Rb2Se2O7 (C2/c), N substituting for O (site 1 of 4), 1 in 28 / HSE / unit-cell parameter a: 13.51 Å / b lattice parameter: 7.927 Å / c: 7.866 Å / average nearest-neighbor distance at the 2-coordinate dopant site: 1.872 Å / ΔV/V (per-atom volumes): -0.055 %
HgIn$_{4}$SeTe$_{2}$ (P2/m, No. 10), Sb on the Hg site (SbHg), 1 in 4 / r²SCAN / unit-cell parameter a: 7.319 Å / b lattice parameter: 4.314 Å / c: 7.592 Å / average nearest-neighbor distance at the 6-coordinate dopant site: 2.994 Å / ΔV/V (per-atom volumes): -0.089 %
AlB2-type ScB2 (P6/mmm) / r²SCAN / unit-cell parameter a: 3.143 Å / c: 3.524 Å; vs experiment: a = 3.146, c = 3.518 Å (hexagonal)
Chevrel-phase LaMo$_{6}$Se$_{8}$ / r²SCAN / unit-cell parameter a: 9.576 Å / c: 12.07 Å; vs experiment: a = 9.52, c = 12 Å (rhombohedral, hexagonal axes)
Gd4PdGa12 (Im-3m) / GGA-PBEsol / unit-cell parameter a: 8.538 Å
Mg2B (C2/m), S substituting for B, 1 in 18 / r²SCAN / unit-cell parameter a: 5.448 Å / b lattice parameter: 3.145 Å / c: 11.35 Å / average nearest-neighbor distance at the 3-coordinate dopant site: 1.968 Å / ΔV/V (per-atom volumes): 1.441 %
In2GaAl4P7 (Cm), Si substituting for Al (site 4 of 4), 1 in 8 / r²SCAN / unit-cell parameter a: 17.06 Å / b lattice parameter: 3.978 Å / c: 9.612 Å / average nearest-neighbor distance at the 4-coordinate dopant site: 2.298 Å / ΔV/V (per-atom volumes): -1.006 %
ordered Hg$_{0.4}$Zn$_{0.6}$Te (I$\bar{4}$m2, No. 119) / GGA-PBEsol / unit-cell parameter a: 4.408 Å / c: 31.39 Å / theoretical density: 6.728 g/cm3 / average nearest-neighbor distance ⟨d$_{NN}$⟩: 2.690 Å / shortest interatomic contact: 2.641 Å